Calculated properties

Rb₂SrZn₂Se₄ (rubidium strontium zinc selenide) [C2/m] | PBEsol | energy of formation -1.17 eV/atom
HfAuIn [Cmcm], (001) surface, 5.1 Å film | r²SCAN | surface energy 1.40 J/m2
Rh₆BSn₄ [P6₃/mmc], neutral point defect V_{Rh}, 44-atom cell | PBEsol | density of states within about 0.4 eV of the Fermi level 0.309 states/eV per atom
KRhSe₂ (potassium rhodium selenide) [R3m], point defect Mn_{Rh}, 25% Mn | r²SCAN | net spin moment of the cell 4 μB | largest spin moment on one atom 4.106 μB
InCuGe₂O₆ [R3] | SOGGA | density of states within about 0.4 eV of the Fermi level 0.668 states/eV per atom
Ni-Rh-Al compound NiRh₂Al₃ [P3̄m1], neutral point defect V_{Al} (8-fold site), 36-atom cell, from the pure elements | r²SCAN | defect formation energy 2.32 eV
2H-WSe₂ [P6₃/mmc], point defect Pt_{W}, 1 in 8 | GW (G0W0@HSE06) | calculated widest gap near the Fermi level 0.733 eV | calculated gap between filled and empty levels 0.733 eV; vs experiment: undoped WSe2 (P63/mmc): band gap 1.16 eV (single crystal, indirect, photocurrent spectroscopy)
Co₂Te₂ClBr [Pmm2] | LDA | net moment 0.00 μB/atom
HgZnCd₂S₄ (mercury zinc cadmium sulfide) [Amm2] | PBEsol+D3 | mean electron mass 0.09 m_e
SnWMoS₆ (tin tungsten molybdenum sulfide), neutral point defect Sn_{S} (next to 2 Mo and 1 W) in a sheet, 27-atom cell, from the pure elements | SevenNet-l3i5 (machine-learned potential) | defect formation energy 1.76 eV
Co-Cu compound CoCu₄, (0001) slab, about 10 Å thick ({111} on the underlying cubic axes), with Fe for the outermost Cu | r²SCAN | work function 4.87 eV
BiSbSTe₂ [Cm] | rev-vdW-DF2 | volume 30.6 Å³/atom